optB88-vdW//r2SCAN+rVV10 gives (cyclopentadienyl)tris(dimethylamido)hafnium adsorbed on a full inhibitor layer of butylamine (bound by BuNH2 → C4H11N*; 1.7 per nm²), less one molecule per cell, on amorphous Si3N4 with 4.3 NH2 and 4.3 NH per nm² (1.16 nm² cell) (remark: not checked against measurements; one patch of a glass that a learned potential made; the slab has a lower form) an energy change on adsorption of the intact molecule (negative if bound) of -1.46 eV.

r2SCAN+rVV10 predicts that bis(cyclopentadienyl)cobalt adsorbed on a full inhibitor layer of (dimethylamino)trimethylsilane (bound by SiMe3(NMe2) + H* → SiC3H9* + C2H7N; 2.8 per nm²), less one molecule per cell, on amorphous SiO2 with 4.1 OH/nm² (lateral cell area: 1.45 nm²) (remark: not checked against measurements; one patch of a glass that a learned potential made; the slab has a lower form) has an energy change on adsorption of the intact molecule (negative if bound) of -0.72 eV.

r2SCAN+rVV10 predicts that dichlorobis(cyclopentadienyl)hafnium adsorbed on a full inhibitor layer of acetic acid (bound by AcOH + OH* → C2H3O2* + H2O; 6.7 per nm²), less one molecule per cell, on amorphous HfO2 with 6.7 OH/nm² (lateral cell area: 1.19 nm²) (remark: not checked against measurements; a better pose may have been missed; one patch of a glass that a learned potential made) has an energy change on adsorption of the intact molecule (negative if bound) of -0.76 eV.

rev-vdW-DF2//r2SCAN+rVV10 gives bis(cyclopentadienyl)ruthenium adsorbed on a full inhibitor layer of aniline (bound by aniline → C6H6N* + ½ H2; 1.9 per nm²), less one molecule per cell, on clean Ru(0001) (lateral cell area: 1.57 nm²) (remark: not checked against measurements) an energy change on adsorption of the intact molecule (negative if bound) of -2.05 eV.

r2SCAN+rVV10 gives butanoic acid adsorbed on clean W(110) (lateral cell area: 1.13 nm²) (remark: the adsorbed molecule has a nearly broken bond) an energy change on adsorption of the intact molecule (negative if bound) of -2.26 eV.

RPBE//r2SCAN+rVV10 predicts that MoO2Br2 adsorbed on bare TiN(100) slab (lateral cell area: 1.16 nm²) (remark: not checked against measurements) has an energy change on adsorption of the intact molecule (negative if bound) of -2.40 eV.